[DFT-r2SCAN] monoclinic gallia, N_O-Zn_Ga complex, charge +2, at a 4-fold site of Ga and a 3-fold site of O, C1 symmetry, atom: the defect's N, with 1 O and 1 Zn as neighbours: ω_E (stiffest axis, all other atoms clamped) = 984 cm⁻¹, Einstein wavenumber along the intermediate principal axis (all other atoms fixed) = 383 cm⁻¹, lowest vibrational wavenumber from the single-atom partial Hessian (all other atoms frozen) = 252 cm⁻¹
[HISS] ordered Hf0.5Zr0.5O2 (Pc, #7), C_O, O site, 2 Hf + 2 Zr neighbours at a mean 2.19 Å, net moment 1 μB at charge +3 and 0 μB at charge +2 (remark: it has rearranged away from the named sites; such values missed their lab check): lattice relaxation energy in charge state +3, starting from the relaxed structure of charge state +2 = 1.25 eV, HR factor, q = +3, starting at the q = +2 geometry = 34, effective phonon energy at charge +3, +3/+2 configuration coordinate = 32 meV, lattice relaxation energy in charge state +2, starting from the relaxed structure of charge state +3 = 1.18 eV, HR factor, q = +2, starting at the q = +3 geometry = 33, effective phonon energy at charge +2, +3/+2 configuration coordinate = 30 meV
[PBEsol ΔSCF on r²SCAN+rVV10 geometries] fluorinated monoclinic HfO2(001) surface with 7.6 bridging F atoms per nm², F atom (bonded to Hf of the surface) of reacted SiF4 (split into F3Si (on Hf and O) and F (on Hf)), coverage = 0.95/nm2 (remark: its lab check passed, but had no case like this; one of several forms of this termination; the surface is metastable, as it has a lower form; other products may be lower): F 1s binding energy (referenced to the vacuum level of the adsorbate-free surface, calibrated to one measured line) = 689.89 eV
[DFT-r2SCAN] H-decorated V_N near the interface between SiO2 and the polar GaN surfaces, depth 1.3 Å in the GaN, Ga-polar (0001) face against SiO2, interface 1 (remark: one site in one model; the defect moves or rebonds away from this site; includes a wider rearrangement of the stack; an unsure charge correction; its depth differs with its charge; not checked against measurements): binding energy of H relative to a free H atom (positive if bound), charge state +2 before and after binding = 3.00 eV, energy cost of removing the bound H as a free atom with E_F at mid-gap of GaN = 2.08 eV
[r²SCAN on PBEsol geometries] cubic tantalum metal (Ta) (Im-3m, #229), random distribution of Ir on the Ta sublattice, N_defects/N_sites = 3.0/100: g(E_F), electronic density of states per atom at the Fermi level = 1.1 states/(eV atom)
[rev-vdW-DF2//r²SCAN+rVV10] clean InN(0001)-(2×2) with In adatoms, reaction B(C2H5)3(g) → B(C2H5)2* + C2H5* (dissociative adsorption; B(C2H5)2 goes to the In adatom and C2H5 to the In rest atom) at an adatom and the nearest rest atom (bare In and bare In), surface cell area 1.30 nm² (remark: not checked against measurements; its electronic state is in doubt; the path was followed in a higher electronic state; the surface has already gained unpaired spins): binding energy before reaction (negative if bound) = -0.56 eV
[r²SCAN+rVV10//rev-vdW-DF2] Cl loss from SiBrCl2* to give SiBrCl* and Cl* on the Si-terminated (210) facet of HfSi (axis convention b < c < a) (remark: not checked against measurements): surface reaction energy ΔE, each adsorbate in its own cell = -0.32 eV
[PBEsol on HSE06 geometries] tetragonal SrTiO3 (I4/mcm), Ru on Ti's site, charge -1, spin 1/2, about C4h symmetry, nucleus: Ti with 6 O at 1.90 to 1.99 Å, 3.88 Å from the atom with the most spin, mean of 4 alike (remark: not checked against measurements; some of the distortion may be the host's own; the sign means little, as η is near 1): e²qQ/h of ⁴⁷Ti = 3.52 MHz
[rev-vdW-DF2] Zn_5 cluster supported on bare rutile TiO2(110), unreacted adsorbed state (remark: the same calculation in r2SCAN+rVV10 missed its lab check; depends on the slab's thickness; the flat form isn't level): E(heaped or upright) − E(flat-lying) = 0.01 eV
[LAK on r²SCAN geometries] amorphous ternary oxide containing indium and gallium in a mole ratio of 1 to 5, O atom (bonded to 3 Ga at 1.80 to 2.10 Å), pristine, quenched model 4 (remark: such values missed their lab check; a learned potential made the glass; the sign means little, as η is near 1): ¹⁷O NMR quadrupolar coupling parameter C_Q = 4.53 MHz
[r²SCAN+rVV10] a single Cu adatom on Ge(100)-(2×1), with one H on each dimer atom: d_min(adatom–Ge) at the saddle point of the lowest-energy hopping path = 2.36 Å, adatom height at the transition state of the easiest hop, relative to the clean surface's outermost atom = -1.22 Å, net atomic charge from Bader analysis at the saddle of the easiest hop = 0.07 e, adatom spin moment magnitude (Hirshfeld) at the lowest-barrier hopping saddle point = 0.06 μB
[LAK on r²SCAN geometries] amorphous ternary oxide containing indium and gallium in a mole ratio of 3 to 1, O atom (bonded to 2 In and 1 Ga; 3.63 Å from the defect) at interstitial H (charge +1; as a hydroxyl; nearest metals Ga at 2.4 Å, In at 2.6 Å, In at 2.7 Å, In at 2.9 Å and In at 3.1 Å) (remark: such values missed their lab check; a learned potential made the glass): ¹⁷O NMR quadrupolar coupling parameter C_Q = 5.34 MHz
[DFT-r2SCAN] hexagonal rhenium (Re) (P6_3/mmc, #194), under (10-10)[-12-10] shear, all other stress components relaxed (remark: not checked against measurements; in r2SCAN the structure is unstable, or nearly so, even before it's strained; earlier instabilities weren't tested): engineering shear strain at peak shear stress = 14 %
[DFT-r2SCAN] amorphous In-Ga-Zn oxide (In:Ga:Zn = 10:1:1), O atom (bonded to 3 In and 1 Zn; 3.06 Å from the defect) at interstitial H (charge +1; as a hydroxyl; nearest metals In at 2.8 Å, In at 2.9 Å, In at 2.9 Å, In at 3.0 Å and In at 3.0 Å) (remark: not checked against measurements; a learned potential made the glass; includes a lasting rearrangement of the glass; without the cell's charged background, about 0.2 eV higher per unit of positive charge; with the core hole its sign may differ): O 1s binding energy shift in the initial-state approximation, relative to the O mean in the pristine film = -0.22 eV, O 1s BE shift (initial state only, same atom, defective minus pristine) = -0.06 eV
[LAK with a full core hole on r²SCAN geometries] amorphous ternary oxide containing indium and zinc in a mole ratio of 1 to 3, O atom (neighbours Zn at 1.95 Å (which has 4 O), Zn at 1.96 Å (4 O), In at 2.10 Å (5 O), Zn at 2.14 Å (4 O)), defect-free, melt-quenched sample 6, broadened by 1 eV, energy scale aligned to the experimental peak of ZnO (remark: such values missed their lab check; a learned potential made the glass): onset energy of the oxygen K-edge NEXAFS spectrum at the 0.25 Mb level = 531.65 eV, absorption-weighted mean photon energy ⟨E⟩ at the O K edge from 528 to 548 eV = 538.40 eV, E_peak (O K-edge XAS, peak 1 of 3) = 535.1 eV, hν at the 2nd of 3 O K-edge absorption maxima = 536.7 eV, O K-edge absorption peak energy (3rd of 3 peaks) = 539.6 eV
[r²SCAN+rVV10//rev-vdW-DF2] Si2H6 adsorbed on Si-terminated Mo3Si(110) precovered with 8.9 Cl per nm², 1.35 nm² cell (remark: the same calculation in rev-vdW-DF2 missed its lab check on clean surfaces; an adsorbed state may be short-lived; an adsorbate has partly split; it binds differently on the clean surface): ΔE_ads relative to the clean surface (positive = weaker adsorption) = 1.51 eV
[DFT-r2SCAN] Re diffusion along the coincidence interface of Ru(0001) with Ti-terminated TiN(111), surface cell ratio 16:13, misorientation 13.9°, ε1 = 0.3% and ε2 = 0.3% in TiN (remark: this method missed its lab check; an idealized interface): diffusion activation energy along [2-1-10], including any defect formation = 4.52 eV, diffusion activation energy along [01-10], including any defect formation = 4.52 eV, minimum activation energy over directions, referenced to bulk diffusion = -0.77 eV, lowest grain-boundary diffusion activation energy relative to bulk, including the segregation energy = -0.83 eV
[TASK] Zn_Al defect near the interface between amorphous Al2O3 and the amorphous In3GaZn2O8 beneath it, at a depth of 1.3 Å in amorphous Al2O3 from interface 1, 4-fold coordinated by O (remark: one site in one model; shallow levels aren't counted): stable charge state at the VBM of amorphous In3GaZn2O8 = 0.00 e, stable charge state with the Fermi level at the conduction band minimum of a-In3GaZn2O8 = -1 e
[r²SCAN-D4//ωB97X-D3(BJ)] gas-phase ion-pair formation e⁻ + Pt(CO)2(NCMe) → Pt(CO)2⁻ + MeCN⁺ + e⁻, NCMe: acetonitrile (remark: not checked against measurements): reaction threshold energy from thermochemistry at 0 K = 11.13 eV
[ωB97M-V/C-PCM//B3LYP-D4] SiH2(OH)–SbH2 cluster model of Sb-doped silicon with its Si–Sb bond cleaved by NH2O⁻ in aqueous solution, 3 additional explicit water molecules, 1 M etchant, associative mechanism (remark: this method missed its lab check): Gibbs energy of activation at 25 °C taken as the largest increase from the reactants or any preceding minimum = 39.4 kJ/mol, log10 of the reaction rate per bond in 1/s from the Eyring equation at 25 °C with 1 M etchant = 5.9
[PBE0-D3(BJ)//ωB97X-D3(BJ)] gaseous Co(vtms)(CO)(NO), name: carbonyl(nitrosyl)(vinyltrimethylsilane)cobalt (remark: not checked against measurements): vertical ionization potential = 7.25 eV, first adiabatic ionization energy (cation relaxes to a rearranged structure) = 6.91 eV, vertical detachment energy of the anion = 1.74 eV
[r²SCAN-D4/SMD//B3LYP-D4 with 12 explicit outer waters] the aqueous equilibrium [Hf(OH)4(H2O)2] + H3P2O7⁻ + H⁺ ⇌ [Hf(H2P2O7)(OH)2(H2O)4], ligand, in any protonation state: pyrophosphate (remark: not checked against measurements, and ωB97M-V/SMD's mean absolute error on binding constants is 2.5 log units; a species often fell apart among outer waters): logarithm of the equilibrium constant (log_10 K) at 25 °C = 9.7
[r²SCAN+rVV10//rev-vdW-DF2] CO* elimination from Ir(acac)(CO)2* to Ir(acac)(CO)* on Ir(111) precovered by 7.4 O per nm², 1.61 nm² cell, acac: acetylacetonate (remark: the same calculation in rev-vdW-DF2 missed its lab check on clean surfaces' barriers): E_a from the adsorbed reactant = 0.59 eV
[DFT-r2SCAN] 4H-carborundum (P6_3mc, #186), defect pair of a Cl-for-C substitution and a vanadium-for-Si substitution, on h-site C and h-site Si, spin moment 2 μB for charge 0 and 3 μB for charge -1, metastable state at charge 0 (remark: the spin is unsure; depends on the cell's size; such energies were too low in their lab check): vertical excitation energy from the defect level to the CBM, initial charge state -1 = 0.65 eV, vertical emission energy for radiative hole capture at charge state -1 = 1.96 eV
[r²SCAN on HSE06 geometries] magnesia (MgO), F_O-N_O complex, charge +1, spin 1/2, about C2 symmetry, nucleus: Mg with 4 O at 2.02 to 2.10 Å, 1 N at 2.10 Å and 1 F at 2.25 Å, 2.1 Å from the atom with the most spin, mean of 2 alike: local spin population from Voronoi analysis = -0.002 electrons
[r²SCAN+rVV10] bare GaAs(110) facet, reaction H2O → OH* + H* (dissociative adsorption), surface cell area 1.35 nm²: R(H-As) in the transition-state geometry, new bond = 1.69 Å, R(O-Ga) in the transition-state geometry, new bond = 1.88 Å, d(H–O) at the TS (bond cleaved) = 1.47 Å, lower bound on ν‡ (imaginary mode, absolute value) = 741 cm⁻¹
[a mean-field microkinetic model on rev-vdW-DF2 (worse than guessing on published processes)] thermal ALD cycle NiCl2 / purge / CH3OH / purge for Ni on Ni(111), doses: 10 Pa for 2 s then 100 Pa for 10 s, with 5 s purges (remark: this model missed its lab check; growth may be false or begin too cold, as the functionals may put it too far downhill; may miss an oxide, with no Hubbard U; no growth of Ni; growth may be false, as a reactant would probably just condense): net GPC (Ni, 100 °C) = 0.00 atoms/nm²
[RPBE//rev-vdW-DF2] reaction ZrCp2Cl2* → Zr(cyclo[CCHCHCHCH])CpCl2* + H* on Al-terminated D023-ZrAl3(110) (remark: this method puts whole depositions too far uphill): surface reaction energy ΔE, each adsorbate in its own cell = 0.44 eV
[transition-state theory with Eckart tunneling on PBE0-D3(BJ)//ωB97X-D3(BJ)] gas-phase ligand exchange Al(CH3CH(CH3)O)(CH3)2 + SiCl(CH3)3 → Al(CH3CH(CH3)O)(CH3)Cl + Si(CH3)4 (remark: not checked against measurements): log₁₀ of the rate coefficient in cm³ molecule⁻¹ s⁻¹ at 100 °C in the high-pressure limit = -28.3, log₁₀ of the rate coefficient in cm³ molecule⁻¹ s⁻¹ at 200 °C in the high-pressure limit = -25.8, log₁₀ of the rate coefficient in cm³ molecule⁻¹ s⁻¹ at 300 °C in the high-pressure limit = -24.1, log₁₀ of the rate coefficient in cm³ molecule⁻¹ s⁻¹ at 400 °C in the high-pressure limit = -23.0
[r²SCAN molecular dynamics] initially bare Si(100), with buckled dimers (p(2×2)), after adding 13.5 F per nm², one impact of a neutral 5 eV Cl atom, incident along the normal, aimed at a point 0.1 Å from the highest Si atom, on a line that passes 1.30 Å from F 0.8 Å above the top and 1.50 Å from F 0.6 Å above the top, slab at 0 K, depths below the host's highest atom, negative above it (remark: one trajectory, not a mean): projectile depth at 116.3 fs = -1.91 Å, projectile depth at 158.7 fs = -1.42 Å, projectile depth at 201.5 fs = -1.43 Å, projectile depth at 242.1 fs = -1.51 Å
[DFT-r2SCAN] amorphous ternary oxide containing gallium and zinc in a mole ratio of 2 to 1, O atom (bonded to 2 Ga and 1 Zn; 3.04 Å from the defect) at an O vacancy holding one H (charge +1; as H on metal; the missing O was bonded to 2 Ga and 1 Zn; nearest metals Ga at 1.8 Å, Zn at 2.1 Å, Ga at 2.7 Å, Ga at 3.6 Å and Ga at 3.6 Å) (remark: such values missed their lab check; a learned potential made the glass): ¹⁷O NMR quadrupolar coupling parameter C_Q = 6.61 MHz, EFG tensor asymmetry = 0.30
[r²SCAN+rVV10//rev-vdW-DF2] loss of CH3CH(CH2)CH3 from Al(CH3CH(CH2)CH3)2(EtCp)* to give Al(CH3CH(CH2)CH3)(EtCp)* and CH3CH(CH2)CH3* on the mixed Al/Ir termination of IrAl(110) (remark: the same calculation in rev-vdW-DF2 missed its lab check; an adsorbate's ring lies on the surface, and has nearly left its metal; only an estimate, as no saddle converged): E_a from the adsorbed reactant = 0.56 eV